Calculated properties

With rev-vdW-DF2, we obtain for CH3NC(CH2)NCH_ads on ruthenium (10-11) (remark: this method missed its lab check) a ΔE_form with CH4, NH3 and H2 gases as the energy reference of 3.34 eV. With optB88-vdW//rev-vdW-DF2, we obtain for cyclo-C(CHCH)CHCHCHCH adsorbed on Mo(110) (remark: the same calculation in rev-vdW-DF2 missed its lab check) a reaction energy of formation from gaseous CH4 and gaseous H2 of 4.99 eV.